Simulation summary

r2SCAN+rVV10 gives Rb2AlBS4 (Fddd) a calculated minimum direct energy gap of 3.79 eV.
r²SCAN gives LiNbRhIn (F-43m) an average volume per atom of 15.7 Å³/atom.